The (110) face of ordered PbTe0.5Se0.5 in Pmc2_1, #26 (slab thickness = 6.4 Å) was studied in LDA (remark: doubtful: it includes the strain energy of another functional's geometry), where its surface energy γ equals 0.20 J/m².